Relaxed structures from a DFT study of atomic I adsorbed on Si-terminated tetragonal MoSi2(112) precovered with 3.6 (Cp) per nm²

They can include metastable forms and reference structures, such as a clean host or a free molecule. Learned potentials proposed many of the starting structures, and made any amorphous part.

A slab (C30H30IMo32Si80), relaxed in rev-vdW-DF2 with the first 64 atoms held:
173
Lattice="12.8556 0 0 -0.0108 12.8556 0 0 0 25" pbc="T T F"
Si 0.033 0.033 6
Si 6.461 0.033 6
Si 3.244 3.247 6
Si 9.672 3.247 6
Si 0.028 6.461 6
Si 6.456 6.461 6
Si 3.239 9.675 6
Si 9.667 9.675 6
Si 4.03 0.817 6.673
Si 10.458 0.817 6.673
Si 0.814 4.031 6.673
Si 7.242 4.031 6.673
Si 4.025 7.245 6.673
Si 10.453 7.245 6.673
Si 0.808 10.459 6.673
Si 7.236 10.459 6.673
Mo 1.63 1.631 7.321
Mo 8.058 1.631 7.321
Mo 4.841 4.845 7.321
Mo 11.269 4.845 7.321
Mo 1.624 8.059 7.321
Mo 8.052 8.059 7.321
Mo 4.836 11.273 7.321
Mo 11.263 11.273 7.321
Si 5.657 2.445 7.968
Si 12.085 2.445 7.968
Si 2.44 5.659 7.968
Si 8.868 5.659 7.968
Si 5.652 8.873 7.968
Si 12.079 8.873 7.968
Si 2.435 12.087 7.968
Si 8.863 12.087 7.968
Si 0.015 0.015 8.641
Si 6.443 0.015 8.641
Si 3.226 3.229 8.641
Si 9.654 3.229 8.641
Si 0.01 6.443 8.641
Si 6.438 6.443 8.641
Si 3.221 9.657 8.641
Si 9.649 9.657 8.641
Mo 4.042 0.829 9.289
Mo 10.47 0.829 9.289
Mo 0.826 4.043 9.289
Mo 7.253 4.043 9.289
Mo 4.037 7.257 9.289
Mo 10.465 7.257 9.289
Mo 0.82 10.471 9.289
Mo 7.248 10.471 9.289
Si 1.642 1.643 9.937
Si 8.069 1.643 9.937
Si 4.853 4.857 9.937
Si 11.281 4.857 9.937
Si 1.636 8.071 9.937
Si 8.064 8.071 9.937
Si 4.847 11.285 9.937
Si 11.275 11.285 9.937
Si 5.639 2.427 10.609
Si 12.066 2.427 10.609
Si 2.422 5.641 10.609
Si 8.85 5.641 10.609
Si 5.633 8.855 10.609
Si 12.061 8.855 10.609
Si 2.417 12.069 10.609
Si 8.845 12.069 10.609
Mo 0.016 0.01 11.239
Mo 6.446 0.019 11.246
Mo 9.648 9.663 11.237
Mo 3.223 3.228 11.262
Mo 9.652 3.226 11.253
Mo 0.004 6.443 11.258
Mo 6.436 6.446 11.258
Mo 3.229 9.652 11.259
Si 10.443 0.818 11.845
Si 7.231 10.449 11.841
Si 4.025 0.817 11.868
Si 0.811 4.019 11.874
Si 7.241 4.025 11.866
Si 4.008 7.248 11.877
Si 10.451 7.239 11.868
Si 0.806 10.447 11.866
Si 8.07 8.065 12.742
Si 4.83 11.292 12.747
Si 11.28 11.277 12.741
Si 1.632 1.644 12.769
Si 8.066 1.641 12.774
Si 4.839 4.835 12.752
Si 11.273 4.844 12.762
Si 1.638 8.058 12.793
Mo 5.631 2.421 13.134
Mo 12.047 2.399 13.121
Mo 2.409 5.623 13.143
Mo 8.841 5.633 13.139
Mo 12.049 8.851 13.132
Mo 8.823 12.047 13.145
Mo 2.407 12.06 13.124
Mo 5.62 8.839 13.168
Si 0.081 0.019 13.818
Si 6.492 6.433 13.84
Si 9.682 9.699 13.831
Si 6.433 0.074 13.851
Si 3.232 3.262 13.877
Si 9.698 3.251 13.867
Si 0.008 6.501 13.851
Si 3.253 9.672 13.86
Si 7.152 10.472 14.294
Si 10.561 0.61 14.403
Si 3.946 0.834 14.463
Si 7.27 3.929 14.463
Si 0.601 4.118 14.473
Si 4.145 7.008 14.48
Si 10.289 7.338 14.476
Si 0.823 10.386 14.474
H 7.782 7.902 16.099
H 11.906 3.754 16.243
H 4.561 11.235 16.238
C 3.948 0.568 16.399
H 8.086 1.669 16.402
C 7.284 3.804 16.407
C 0.133 3.955 16.368
C 4.014 7.099 16.404
C 10.005 7.435 16.408
C 0.594 10.372 16.408
H 3.001 7.538 16.459
H 12.348 10.308 16.458
H 2.874 0.419 16.592
H 0.861 1.807 16.569
H 6.222 3.607 16.619
H 9.94 6.363 16.644
H 1.113 8.163 16.591
C 8.727 8.184 16.559
C 4.776 12.222 16.646
C 8.219 2.698 16.727
H 3.454 4.923 16.782
H 5.223 8.966 16.911
C 1.296 9.178 16.944
I 10.585 12.854 16.883
C 0.876 2.818 16.974
C 7.854 4.976 17.099
C 4.07 5.771 17.075
H 7.408 5.965 17.084
H 0.007 6.093 17.131
C 5.005 7.924 17.141
H 0.815 12.524 17.092
C 4.592 1.635 17.195
C 10.962 8.195 17.235
C 1.157 11.496 17.187
H 4.211 2.652 17.261
C 0.417 5.096 17.268
H 11.995 7.914 17.406
C 8.949 9.277 17.351
C 9.228 3.195 17.509
C 5.815 12.576 17.46
H 8.21 10.032 17.618
C 5.695 1.121 17.813
C 8.991 4.596 17.754
C 10.331 9.274 17.782
H 6.618 11.922 17.8
H 10.073 2.631 17.898
C 2.177 9.576 17.907
C 1.529 3.264 18.084
C 4.964 5.836 18.097
C 5.546 7.17 18.137
C 2.085 11.014 18.062
C 1.238 4.676 18.271
H 9.625 5.231 18.373
H 10.785 10.011 18.444
H 6.386 1.665 18.454
H 2.851 8.931 18.469
H 2.166 2.667 18.736
H 5.225 5.025 18.777
H 6.306 7.498 18.847
H 2.675 11.603 18.764
H 1.636 5.293 19.075

A slab (C30H30IMo32Si80), relaxed in rev-vdW-DF2 with the first 64 atoms held:
173
Lattice="12.8556 0 0 -0.0108 12.8556 0 0 0 25" pbc="T T F"
Si 0.033 0.033 6
Si 6.461 0.033 6
Si 3.244 3.247 6
Si 9.672 3.247 6
Si 0.028 6.461 6
Si 6.456 6.461 6
Si 3.239 9.675 6
Si 9.667 9.675 6
Si 4.03 0.817 6.673
Si 10.458 0.817 6.673
Si 0.814 4.031 6.673
Si 7.242 4.031 6.673
Si 4.025 7.245 6.673
Si 10.453 7.245 6.673
Si 0.808 10.459 6.673
Si 7.236 10.459 6.673
Mo 1.63 1.631 7.321
Mo 8.058 1.631 7.321
Mo 4.841 4.845 7.321
Mo 11.269 4.845 7.321
Mo 1.624 8.059 7.321
Mo 8.052 8.059 7.321
Mo 4.836 11.273 7.321
Mo 11.263 11.273 7.321
Si 5.657 2.445 7.968
Si 12.085 2.445 7.968
Si 2.44 5.659 7.968
Si 8.868 5.659 7.968
Si 5.652 8.873 7.968
Si 12.079 8.873 7.968
Si 2.435 12.087 7.968
Si 8.863 12.087 7.968
Si 0.015 0.015 8.641
Si 6.443 0.015 8.641
Si 3.226 3.229 8.641
Si 9.654 3.229 8.641
Si 0.01 6.443 8.641
Si 6.438 6.443 8.641
Si 3.221 9.657 8.641
Si 9.649 9.657 8.641
Mo 4.042 0.829 9.289
Mo 10.47 0.829 9.289
Mo 0.826 4.043 9.289
Mo 7.253 4.043 9.289
Mo 4.037 7.257 9.289
Mo 10.465 7.257 9.289
Mo 0.82 10.471 9.289
Mo 7.248 10.471 9.289
Si 1.642 1.643 9.937
Si 8.069 1.643 9.937
Si 4.853 4.857 9.937
Si 11.281 4.857 9.937
Si 1.636 8.071 9.937
Si 8.064 8.071 9.937
Si 4.847 11.285 9.937
Si 11.275 11.285 9.937
Si 5.639 2.427 10.609
Si 12.066 2.427 10.609
Si 2.422 5.641 10.609
Si 8.85 5.641 10.609
Si 5.633 8.855 10.609
Si 12.061 8.855 10.609
Si 2.417 12.069 10.609
Si 8.845 12.069 10.609
Mo 6.44 0.015 11.239
Mo 3.226 3.233 11.242
Mo 6.441 6.437 11.236
Mo 0.018 0.013 11.258
Mo 9.651 3.228 11.259
Mo 0.015 6.443 11.269
Mo 3.217 9.661 11.255
Mo 9.649 9.656 11.258
Si 4.024 0.809 11.838
Si 10.447 0.815 11.868
Si 0.811 4.032 11.869
Si 7.236 4.028 11.865
Si 4.014 7.241 11.861
Si 10.447 7.246 11.875
Si 7.236 10.446 11.865
Si 0.807 10.453 11.869
Si 1.622 1.646 12.744
Si 4.862 4.845 12.748
Si 4.847 11.26 12.742
Si 8.068 1.632 12.762
Si 11.269 4.848 12.753
Si 1.629 8.067 12.778
Si 8.06 8.07 12.771
Si 11.258 11.268 12.756
Mo 5.618 2.403 13.137
Mo 12.05 2.423 13.134
Mo 8.845 5.63 13.133
Mo 5.622 8.832 13.114
Mo 12.056 8.852 13.144
Mo 8.831 12.058 13.125
Mo 2.422 5.628 13.154
Mo 2.397 12.057 13.167
Si 0.015 0.03 13.841
Si 6.479 0.028 13.818
Si 3.243 3.272 13.836
Si 6.507 6.454 13.816
Si 9.687 3.249 13.857
Si 0.042 6.462 13.873
Si 3.264 9.67 13.874
Si 9.659 9.692 13.865
Si 3.966 0.814 14.289
Si 4.147 7.068 14.443
Si 10.437 0.747 14.468
Si 0.811 3.948 14.465
Si 7.264 3.912 14.467
Si 10.44 7.198 14.471
Si 0.791 10.404 14.481
Si 7.098 10.506 14.469
H 0.972 1.499 16.199
H 5.87 4.455 16.306
H 5.608 10.149 16.291
C 10.137 0.745 16.385
H 9.038 0.886 16.394
C 0.951 3.749 16.408
C 6.844 3.928 16.368
C 10.332 7.201 16.422
C 0.952 10.429 16.444
C 6.672 10.436 16.376
H 6.066 1.797 16.527
C 1.492 2.38 16.556
H 9.24 7.263 16.555
H 1.909 8.368 16.622
H 10.181 11.34 16.614
H 12.769 3.901 16.736
H 10.61 4.96 16.685
H 7.542 8.368 16.726
C 2.005 9.442 16.77
H 12.786 10.186 16.763
C 6.725 2.558 16.938
C 10.953 5.959 16.949
H 10.851 9.345 16.939
C 1.503 11.717 16.901
H 0.952 12.648 16.868
H 10.754 2.829 17.044
C 1.985 4.619 16.998
I 4.707 7.001 16.958
C 7.519 9.409 17.036
C 10.555 12.3 16.963
H 6.412 12.616 16.981
C 2.731 2.455 17.13
H 1.912 5.702 17.067
C 11.081 8.292 17.081
C 10.863 1.756 17.186
H 8.101 5.648 17.155
C 6.898 11.662 17.177
H 3.394 1.618 17.345
C 7.812 4.606 17.257
C 3.074 10.113 17.311
C 3.036 3.842 17.402
C 2.765 11.519 17.385
H 3.998 9.661 17.66
C 11.964 6.304 17.797
H 3.434 12.279 17.786
H 3.961 4.197 17.852
C 12.046 7.75 17.877
C 7.554 2.457 18.012
C 11.429 12.54 17.98
C 11.627 1.12 18.117
C 8.181 9.987 18.076
C 8.234 3.727 18.208
C 7.789 11.383 18.168
H 12.614 5.619 18.339
H 12.772 8.298 18.478
H 7.698 1.574 18.634
H 11.924 11.79 18.597
H 8.891 9.492 18.74
H 12.288 1.596 18.842
H 8.171 12.083 18.91
H 8.96 3.933 18.994

A slab (C30H30IMo32Si80), relaxed in rev-vdW-DF2 with the first 64 atoms held:
173
Lattice="12.8556 0 0 -0.0108 12.8556 0 0 0 25" pbc="T T F"
Si 0.033 0.033 6
Si 6.461 0.033 6
Si 3.244 3.247 6
Si 9.672 3.247 6
Si 0.028 6.461 6
Si 6.456 6.461 6
Si 3.239 9.675 6
Si 9.667 9.675 6
Si 4.03 0.817 6.673
Si 10.458 0.817 6.673
Si 0.814 4.031 6.673
Si 7.242 4.031 6.673
Si 4.025 7.245 6.673
Si 10.453 7.245 6.673
Si 0.808 10.459 6.673
Si 7.236 10.459 6.673
Mo 1.63 1.631 7.321
Mo 8.058 1.631 7.321
Mo 4.841 4.845 7.321
Mo 11.269 4.845 7.321
Mo 1.624 8.059 7.321
Mo 8.052 8.059 7.321
Mo 4.836 11.273 7.321
Mo 11.263 11.273 7.321
Si 5.657 2.445 7.968
Si 12.085 2.445 7.968
Si 2.44 5.659 7.968
Si 8.868 5.659 7.968
Si 5.652 8.873 7.968
Si 12.079 8.873 7.968
Si 2.435 12.087 7.968
Si 8.863 12.087 7.968
Si 0.015 0.015 8.641
Si 6.443 0.015 8.641
Si 3.226 3.229 8.641
Si 9.654 3.229 8.641
Si 0.01 6.443 8.641
Si 6.438 6.443 8.641
Si 3.221 9.657 8.641
Si 9.649 9.657 8.641
Mo 4.042 0.829 9.289
Mo 10.47 0.829 9.289
Mo 0.826 4.043 9.289
Mo 7.253 4.043 9.289
Mo 4.037 7.257 9.289
Mo 10.465 7.257 9.289
Mo 0.82 10.471 9.289
Mo 7.248 10.471 9.289
Si 1.642 1.643 9.937
Si 8.069 1.643 9.937
Si 4.853 4.857 9.937
Si 11.281 4.857 9.937
Si 1.636 8.071 9.937
Si 8.064 8.071 9.937
Si 4.847 11.285 9.937
Si 11.275 11.285 9.937
Si 5.639 2.427 10.609
Si 12.066 2.427 10.609
Si 2.422 5.641 10.609
Si 8.85 5.641 10.609
Si 5.633 8.855 10.609
Si 12.061 8.855 10.609
Si 2.417 12.069 10.609
Si 8.845 12.069 10.609
Mo 0.014 0.012 11.239
Mo 6.445 0.018 11.248
Mo 9.649 9.661 11.241
Mo 3.222 3.229 11.265
Mo 9.653 3.225 11.254
Mo 0.006 6.442 11.257
Mo 6.436 6.447 11.259
Mo 3.229 9.653 11.259
Si 10.442 0.82 11.843
Si 7.23 10.448 11.841
Si 4.028 0.815 11.868
Si 0.809 4.024 11.876
Si 7.24 4.024 11.866
Si 4.011 7.248 11.878
Si 10.449 7.241 11.863
Si 0.806 10.45 11.865
Si 4.841 4.836 12.749
Si 8.072 8.061 12.749
Si 4.83 11.291 12.747
Si 11.276 11.274 12.742
Si 1.632 1.641 12.757
Si 8.065 1.639 12.778
Si 11.274 4.844 12.762
Si 1.637 8.062 12.788
Mo 5.628 2.422 13.133
Mo 12.048 2.401 13.129
Mo 2.413 5.628 13.149
Mo 8.843 5.63 13.135
Mo 12.052 8.85 13.13
Mo 8.823 12.046 13.14
Mo 2.406 12.063 13.124
Mo 5.62 8.841 13.164
Si 0.082 0.014 13.816
Si 6.492 6.435 13.844
Si 0.024 6.485 13.848
Si 9.691 9.677 13.843
Si 6.429 0.073 13.854
Si 9.699 3.246 13.87
Si 3.232 3.263 13.876
Si 3.252 9.678 13.859
Si 7.167 10.459 14.291
Si 10.562 0.597 14.392
Si 3.929 0.855 14.463
Si 7.27 3.925 14.464
Si 0.677 4.043 14.484
Si 4.141 7.038 14.486
Si 10.382 7.264 14.455
Si 0.818 10.39 14.473
H 7.93 8.003 16.15
H 12.014 4.358 16.284
H 4.573 11.308 16.262
C 3.892 0.621 16.398
H 7.979 1.623 16.385
C 7.272 3.792 16.408
C 0.214 4.034 16.389
C 4.073 7.208 16.411
C 10.094 7.287 16.377
H 12.333 10.313 16.45
C 0.577 10.406 16.404
H 12.699 1.79 16.52
H 9.908 6.216 16.547
H 3.046 7.609 16.494
H 2.816 0.452 16.558
H 6.202 3.642 16.618
H 1.136 8.22 16.638
C 8.91 8.16 16.598
C 8.157 2.643 16.718
C 4.747 12.301 16.674
H 5.208 9.15 16.787
I 10.418 12.673 16.835
C 0.347 2.658 16.94
H 3.645 5.026 16.905
C 1.304 9.243 16.968
H 0.756 12.583 17.028
C 7.899 4.934 17.102
C 4.225 5.916 17.136
H 7.503 5.944 17.089
C 5.054 8.11 17.067
C 4.479 1.709 17.209
H 1.148 5.948 17.206
C 11.143 7.873 17.231
C 1.108 11.562 17.16
H 4.06 2.712 17.27
C 1.016 4.872 17.31
H 12.132 7.443 17.36
C 9.196 3.089 17.491
C 9.266 9.164 17.455
C 5.752 12.689 17.516
C 9.025 4.499 17.743
H 8.619 9.976 17.787
C 5.577 1.229 17.862
H 10.023 2.488 17.864
C 10.646 8.981 17.855
C 2.173 9.683 17.924
H 6.567 12.059 17.877
C 1.159 2.699 18.032
C 2.043 11.121 18.048
C 5.155 6.07 18.115
C 5.674 7.43 18.069
C 1.573 4.072 18.262
H 9.696 5.105 18.353
H 6.23 1.794 18.525
H 2.863 9.067 18.501
H 11.19 9.624 18.547
H 1.457 1.847 18.644
H 6.445 7.825 18.731
H 2.621 11.739 18.736
H 5.485 5.302 18.815
H 2.238 4.4 19.06

A slab (C30H30IMo32Si80), relaxed in rev-vdW-DF2 with the first 64 atoms held:
173
Lattice="12.8556 0 0 -0.0108 12.8556 0 0 0 25" pbc="T T F"
Si 0.033 0.033 6
Si 6.461 0.033 6
Si 3.244 3.247 6
Si 9.672 3.247 6
Si 0.028 6.461 6
Si 6.456 6.461 6
Si 3.239 9.675 6
Si 9.667 9.675 6
Si 4.03 0.817 6.673
Si 10.458 0.817 6.673
Si 0.814 4.031 6.673
Si 7.242 4.031 6.673
Si 4.025 7.245 6.673
Si 10.453 7.245 6.673
Si 0.808 10.459 6.673
Si 7.236 10.459 6.673
Mo 1.63 1.631 7.321
Mo 8.058 1.631 7.321
Mo 4.841 4.845 7.321
Mo 11.269 4.845 7.321
Mo 1.624 8.059 7.321
Mo 8.052 8.059 7.321
Mo 4.836 11.273 7.321
Mo 11.263 11.273 7.321
Si 5.657 2.445 7.968
Si 12.085 2.445 7.968
Si 2.44 5.659 7.968
Si 8.868 5.659 7.968
Si 5.652 8.873 7.968
Si 12.079 8.873 7.968
Si 2.435 12.087 7.968
Si 8.863 12.087 7.968
Si 0.015 0.015 8.641
Si 6.443 0.015 8.641
Si 3.226 3.229 8.641
Si 9.654 3.229 8.641
Si 0.01 6.443 8.641
Si 6.438 6.443 8.641
Si 3.221 9.657 8.641
Si 9.649 9.657 8.641
Mo 4.042 0.829 9.289
Mo 10.47 0.829 9.289
Mo 0.826 4.043 9.289
Mo 7.253 4.043 9.289
Mo 4.037 7.257 9.289
Mo 10.465 7.257 9.289
Mo 0.82 10.471 9.289
Mo 7.248 10.471 9.289
Si 1.642 1.643 9.937
Si 8.069 1.643 9.937
Si 4.853 4.857 9.937
Si 11.281 4.857 9.937
Si 1.636 8.071 9.937
Si 8.064 8.071 9.937
Si 4.847 11.285 9.937
Si 11.275 11.285 9.937
Si 5.639 2.427 10.609
Si 12.066 2.427 10.609
Si 2.422 5.641 10.609
Si 8.85 5.641 10.609
Si 5.633 8.855 10.609
Si 12.061 8.855 10.609
Si 2.417 12.069 10.609
Si 8.845 12.069 10.609
Mo 0.016 0.011 11.233
Mo 9.649 9.66 11.249
Mo 6.446 0.011 11.259
Mo 3.223 3.229 11.254
Mo 9.648 3.234 11.256
Mo 0.011 6.444 11.252
Mo 6.444 6.441 11.255
Mo 3.217 9.656 11.258
Si 10.453 7.232 11.844
Si 4.027 0.812 11.879
Si 10.454 0.806 11.858
Si 0.809 4.029 11.864
Si 7.227 4.037 11.878
Si 4.013 7.241 11.871
Si 0.81 10.449 11.861
Si 7.23 10.463 11.869
Si 1.636 1.641 12.746
Si 8.052 1.626 12.732
Si 11.283 4.838 12.748
Si 8.04 8.071 12.727
Si 4.85 4.848 12.783
Si 1.636 8.059 12.791
Si 4.839 11.274 12.776
Si 11.28 11.273 12.753
Mo 5.631 2.412 13.137
Mo 12.054 2.409 13.11
Mo 2.415 5.625 13.13
Mo 5.625 8.848 13.124
Mo 12.045 8.837 13.145
Mo 2.401 12.061 13.136
Mo 8.834 5.628 13.163
Mo 8.842 12.063 13.153
Si 0.048 0.056 13.807
Si 9.697 3.224 13.841
Si 3.255 3.251 13.843
Si 6.469 6.463 13.846
Si 9.653 9.695 13.839
Si 6.468 0.038 13.855
Si 0.055 6.449 13.859
Si 3.248 9.689 13.859
Si 10.388 7.239 14.293
Si 10.482 0.727 14.46
Si 3.936 0.786 14.503
Si 7.333 3.827 14.493
Si 0.792 3.974 14.461
Si 4.05 7.161 14.472
Si 7.234 10.379 14.466
Si 0.685 10.501 14.459
H 11.145 4.517 16.258
H 0.174 2.647 16.37
C 0.433 3.723 16.36
C 7.228 4.115 16.399
H 6.28 4.69 16.415
C 3.765 7.105 16.395
H 2.66 7.161 16.383
H 7.228 7.924 16.378
C 7.166 10.208 16.395
H 10.974 10.546 16.388
C 0.384 10.641 16.401
C 3.965 0.995 16.459
H 4.313 2.036 16.572
H 3.996 4.849 16.568
C 11.912 10.047 16.619
H 6.084 10.347 16.573
H 0.544 11.699 16.637
C 12.121 4.567 16.739
H 8.663 5.865 16.669
C 7.657 8.848 16.759
H 5.926 12.774 16.846
H 1.74 1.278 16.898
C 1.335 9.639 16.91
I 10.852 0.835 16.99
H 6.439 2.071 17.045
C 8.337 4.886 17.017
C 4.266 5.825 16.964
H 2.406 9.796 16.962
C 2.65 0.713 17.09
C 12.082 8.778 17.109
H 4.274 9.212 17.104
H 7.979 12.213 17.146
C 4.861 12.836 17.052
C 7.15 2.873 17.214
C 4.394 8.141 17.249
C 8.029 11.126 17.181
C 1.481 4.088 17.341
H 11.287 8.063 17.311
C 0.633 8.527 17.294
H 2.458 3.616 17.397
H 1.057 7.605 17.687
C 8.673 8.976 17.655
C 12.474 5.336 17.807
C 8.905 10.386 17.916
C 4.145 12.038 17.895
C 2.77 12.5 17.924
C 5.076 6.097 18.026
C 8.843 4.168 18.058
H 9.213 8.153 18.124
C 8.105 2.922 18.182
C 0.992 5.044 18.178
C 5.151 7.535 18.204
H 11.83 6.048 18.323
H 4.54 11.209 18.483
H 1.978 12.053 18.524
H 5.603 5.363 18.637
H 9.677 10.781 18.575
H 9.677 4.46 18.696
H 8.299 2.153 18.928
H 1.535 5.508 19.002
H 5.751 8.038 18.962

A slab (C30H30Mo32Si80), relaxed in rev-vdW-DF2 with the first 64 atoms held:
172
Lattice="12.8556 0 0 -0.0108 12.8556 0 0 0 25" pbc="T T F"
Si 0.033 0.033 6
Si 6.461 0.033 6
Si 3.244 3.247 6
Si 9.672 3.247 6
Si 0.028 6.461 6
Si 6.456 6.461 6
Si 3.239 9.675 6
Si 9.667 9.675 6
Si 4.03 0.817 6.673
Si 10.458 0.817 6.673
Si 0.814 4.031 6.673
Si 7.242 4.031 6.673
Si 4.025 7.245 6.673
Si 10.453 7.245 6.673
Si 0.808 10.459 6.673
Si 7.236 10.459 6.673
Mo 1.63 1.631 7.321
Mo 8.058 1.631 7.321
Mo 4.841 4.845 7.321
Mo 11.269 4.845 7.321
Mo 1.624 8.059 7.321
Mo 8.052 8.059 7.321
Mo 4.836 11.273 7.321
Mo 11.263 11.273 7.321
Si 5.657 2.445 7.968
Si 12.085 2.445 7.968
Si 2.44 5.659 7.968
Si 8.868 5.659 7.968
Si 5.652 8.873 7.968
Si 12.079 8.873 7.968
Si 2.435 12.087 7.968
Si 8.863 12.087 7.968
Si 0.015 0.015 8.641
Si 6.443 0.015 8.641
Si 3.226 3.229 8.641
Si 9.654 3.229 8.641
Si 0.01 6.443 8.641
Si 6.438 6.443 8.641
Si 3.221 9.657 8.641
Si 9.649 9.657 8.641
Mo 4.042 0.829 9.289
Mo 10.47 0.829 9.289
Mo 0.826 4.043 9.289
Mo 7.253 4.043 9.289
Mo 4.037 7.257 9.289
Mo 10.465 7.257 9.289
Mo 0.82 10.471 9.289
Mo 7.248 10.471 9.289
Si 1.642 1.643 9.937
Si 8.069 1.643 9.937
Si 4.853 4.857 9.937
Si 11.281 4.857 9.937
Si 1.636 8.071 9.937
Si 8.064 8.071 9.937
Si 4.847 11.285 9.937
Si 11.275 11.285 9.937
Si 5.639 2.427 10.609
Si 12.066 2.427 10.609
Si 2.422 5.641 10.609
Si 8.85 5.641 10.609
Si 5.633 8.855 10.609
Si 12.061 8.855 10.609
Si 2.417 12.069 10.609
Si 8.845 12.069 10.609
Mo 6.443 0.012 11.245
Mo 3.226 3.237 11.242
Mo 6.438 6.44 11.245
Mo 3.221 9.665 11.242
Mo 0.022 0.013 11.268
Mo 9.652 3.228 11.262
Mo 0.017 6.441 11.268
Mo 9.647 9.656 11.262
Si 4.02 0.811 11.836
Si 4.014 7.239 11.836
Si 10.452 0.818 11.871
Si 0.812 4.027 11.865
Si 7.239 4.026 11.861
Si 10.446 7.246 11.871
Si 0.807 10.455 11.865
Si 7.234 10.453 11.861
Si 4.858 4.833 12.736
Si 11.264 4.844 12.749
Si 4.853 11.26 12.736
Si 11.259 11.272 12.749
Si 1.627 1.646 12.76
Si 8.062 1.632 12.764
Si 1.622 8.073 12.76
Si 8.057 8.059 12.765
Mo 5.619 2.402 13.131
Mo 12.057 2.427 13.144
Mo 8.844 5.632 13.134
Mo 5.614 8.83 13.131
Mo 12.052 8.854 13.144
Mo 8.838 12.06 13.134
Mo 2.409 5.623 13.171
Mo 2.404 12.051 13.171
Si 6.495 0.006 13.832
Si 3.242 3.252 13.847
Si 6.49 6.433 13.832
Si 3.237 9.68 13.847
Si 0.023 0.032 13.864
Si 9.675 3.252 13.861
Si 0.018 6.46 13.864
Si 9.67 9.68 13.861
Si 4.038 0.76 14.281
Si 4.035 7.186 14.281
Si 10.443 0.763 14.469
Si 0.79 3.97 14.479
Si 7.217 3.961 14.456
Si 10.44 7.189 14.469
Si 0.788 10.395 14.479
Si 7.209 10.393 14.455
H 5.68 4.255 16.236
H 5.664 10.662 16.233
C 10.26 0.818 16.407
H 1.646 1.727 16.44
C 1.058 3.923 16.442
C 6.736 3.946 16.355
C 10.256 7.247 16.407
H 1.64 8.152 16.44
C 1.058 10.349 16.442
C 6.727 10.379 16.354
H 9.165 0.941 16.483
H 6.435 1.691 16.542
H 9.162 7.38 16.482
C 1.941 2.754 16.643
H 6.48 8.119 16.559
C 1.938 9.178 16.643
H 10.396 5.004 16.735
H 10.407 11.43 16.73
H 0.029 3.849 16.816
H 0.029 10.277 16.819
C 6.905 2.589 16.943
H 10.856 2.948 16.908
C 1.866 5.074 16.882
H 1.505 6.099 16.893
H 10.867 9.374 16.904
C 1.869 11.498 16.881
H 1.512 12.524 16.892
C 10.777 5.988 16.997
C 6.93 9.03 16.951
C 10.781 12.417 16.993
C 11.024 1.888 17.084
C 3.16 3.197 17.094
H 7.616 5.904 17.109
C 11.027 8.313 17.084
C 3.158 9.617 17.094
H 7.562 12.363 17.09
C 3.11 4.635 17.243
C 7.531 4.827 17.24
C 3.112 11.056 17.243
C 7.502 11.285 17.23
H 4.029 2.575 17.308
H 4.026 8.993 17.307
H 3.936 5.26 17.587
H 3.939 11.678 17.587
C 11.915 1.32 17.946
C 11.755 6.298 17.895
C 11.912 7.741 17.948
C 11.759 12.732 17.89
C 7.736 2.68 18.019
C 7.761 9.15 18.025
C 8.128 4.067 18.201
C 8.119 10.547 18.196
H 12.336 5.589 18.485
H 12.346 12.027 18.477
H 12.63 1.849 18.576
H 8.071 1.854 18.646
H 12.63 8.265 18.578
H 8.119 8.337 18.657
H 8.802 4.428 18.977
H 8.787 10.93 18.967
